First-principles data

Compound & Symmetry & Theory & Electrons per atom (filled shells, Sc 3d) & Band centre from the Fermi level (filled shells, Sc 3d) [eV] & Electrons per atom (filled shells, Au 5d) & Band centre from the Fermi level (filled shells, Au 5d) [eV] & Electrons per atom (filled shells, In 5s) & Band centre from the Fermi level (filled shells, In 5s) [eV] \\
\hline
ScAu$_{6}$In intermetallic & C2/m, monoclinic & r2SCAN & 1.9 & -2.91 & 9.7 & -4.76 & 1.4 & -6.02 \\